Within r2SCAN on r2SCAN+rVV10 geometries, a free-standing (001) slab of polar orthorhombic (Pca21) HfO2 with 6 cation layers (polar axis c, 1×2 cell, with 2 × (OH⁻ added on the positive face and H⁺ added on the negative face), doped with 1 Ba for Hf and 1 O vacancy per 52 Å² cell, dopants in the outermost cation layer at the polarization's negative face) (remark: not checked against measurements) is found to have a solution energy (taking up rock-salt BaO and giving off monoclinic HfO2) of -2.244 eV per Ba.